First-principles data

Task: estimate the MGGAC result for Cu6In2SnSb in Pmm2.
Answer: electronic DOS in a window of about ±0.2 eV centered on the Fermi energy 0.292 states/eV per atom

Q: What does PBEsol give for Fe$_5$Ge in P$\bar{3}$m1?
A: The magnetization M is 1.66 μ_B/atom.

Q: What does r2SCAN give for lanthanum yttriate (LaYO$_3$) in R$\bar{3}$ (-0.75% (11$\bar{2}$0) biaxial strain)?
A: The computed lowest direct bandgap is 4.879 eV.

Task: estimate the HSE03 result for Au$_5$Cu$_3$ in I4mm (remark: without LO-TO splitting).
Answer: highest optical phonon frequency at Γ 186 cm⁻¹

Task: estimate the LDA result for Ba$_3$V$_2$O$_6$ in I4/mmm.
Answer: magnetization M 0.29 μ_B/atom

Task: estimate the rVV10 result for CoSnBi in R$\bar{3}$m (remark: without LO-TO splitting).
Answer: highest optical phonon frequency at Γ 179 cm⁻¹

Q: What does rev-vdW-DF2 give for Li2TiBr6 in P-31m (on the lattice of Li2HfBr6)?
A: The elastic modulus C$_{13}$ is 1.74 GPa, the elastic modulus C$_{33}$ is 17.28 GPa, the elastic modulus C$_{44}$ is 3.45 GPa and the ν$_H$ is 0.237.

Task: estimate the vdW-DF2 result for ordered Mg$_{0.5}$Zn$_{0.5}$La$_2$Ag in R$\bar{3}$m.
Answer: heat of formation -0.31 eV per atom